{"formula": "otherwise clean Si(001)-2×1, with one C atom just under the site", "case": "reaction SiH2Cl* → SiHCl* + H* (decomposition of an adsorbed fragment; the group's H moves to a surface Si atom that is three or more bonds from its site, and its Si atom bonds to a surface Si atom that is two bonds from its site) at the two atoms of one dimer (Si-SiH2Cl and Si-Cl), 2.36 nm² cell", "xc": "transition-state theory on r2SCAN+rVV10", "remark": "this method missed its lab check on barriers", "log10 of the rate constant of crossing the barrier in s⁻¹ (400 °C)": 5.7, "log10 of the rate constant of crossing the barrier in s⁻¹ (600 °C)": 7.3, "log10 of the rate constant of crossing the barrier in s⁻¹ (800 °C)": 8.3, "log10 of the rate constant of crossing the barrier in s⁻¹ (1000 °C)": 9.0}
{"formula": "bare RuAl(110) surface", "case": "Ni atom (bonded to 4 C, and to Al and 2 Ru of the surface) of intact adsorbed NiCp2, coverage 1.00 × 10¹⁴ cm⁻²", "xc": "PBEsol ΔSCF on r2SCAN+rVV10 geometries", "remark": "its lab check passed, but had no case like this; partly dissociated, with a bond stretched by over 18%; its calibration, in a metal, may not carry over; less sure for a transition metal in a compound", "core-level Ni 2p3/2 binding energy (from the Fermi level, calibrated to one measured line) [eV]": 852.41}
{"formula": "wurtzite GaN with Sc on 50% of the cation sites, with the dopants filling whole columns along c", "case": "stress-free, Ga24Sc24N48 cell", "xc": "r2SCAN+rVV10", "volume per cation site [Å³]": 25.33, "c/a ratio": 1.519, "mean internal parameter u": 0.3967}
{"formula": "reaction TiCpCl3* → TiCl3* + (Cp)* on Si-terminated C54-TiSi2(111) precovered with 8.8 Cl per nm²", "case": "periodic surface cell of 1.36 square nanometres", "xc": "RPBE//rev-vdW-DF2", "remark": "the surface itself rearranges; counts from the reactant's rearranged layer; the top may be too high, as its layer is in a higher form than the reactant's; the search may have missed a lower arrangement of the layer; may include a further rebuilding of the surface; a lower path may have been missed; only an estimate, as no saddle converged", "energy of the transition state relative to the gas-phase reactant [eV]": 4.90}
{"formula": "monoclinic ZrO2(-111) with a bridging hydroxyl coverage of 4.5 OH/nm²", "case": "reaction O-H* + Hf(NEtMe)4 → O-Hf(NEtMe)3* + HNEtMe (first ligand exchange), 1.33 nm² simulation cell", "xc": "ωB97M-V//r2SCAN+rVV10", "remark": "r2SCAN+rVV10 missed its lab check on barriers", "overall barrier (largest rise from any state to a later one, desorption included) [eV]": 0.60}
{"formula": "reaction [Ru(HO2)(H2O)5]²⁺ + HO2⁻ ⇌ [Ru(HO2)2(H2O)4]⁺ + H2O in aqueous solution", "case": "ligand, in any protonation state: peroxide", "xc": "ωB97M-V/SMD//B3LYP-D4 with 12 explicit outer waters", "remark": "this method missed its lab check; the method's mean absolute error on like measurements is 1.8 log units", "log10 of the binding constant at 25 °C": 10.9, "standard Gibbs energy of reaction at 25 °C [kJ/mol]": -62.1}
{"formula": "Ni2Ge", "sg": "P63/mmc", "case": "r2SCAN structure", "xc": "r2SCAN+SOC", "remark": "the lattice has imaginary phonons at 295 K in one or more functionals", "ballistic conductance per area (across the (0001) plane) [×10¹⁵ S/m²]": 0.756, "ballistic conductance per area (across the (10-10) plane) [×10¹⁵ S/m²]": 0.958, "ballistic conductance per area (across the (11-20) plane) [×10¹⁵ S/m²]": 0.942, "ballistic conductance per area (across the (10-11) plane) [×10¹⁵ S/m²]": 0.892}
{"formula": "the reaction MoI4(g) + 3 SiH3N(CH3)2(g) → MoSi2(s) + SiI4(g) + 3 HN(CH3)2(g) + 3 H2(g)", "xc": "rev-vdW-DF2", "remark": "this method missed its lab check, putting depositions too far uphill", "electronic reaction energy [eV]": -2.72, "reaction free energy with each gas at 1 bar (200 °C) [eV]": -3.96, "reaction free energy with each gas at 1 bar (300 °C) [eV]": -4.23, "reaction free energy with each gas at 1 bar (400 °C) [eV]": -4.50}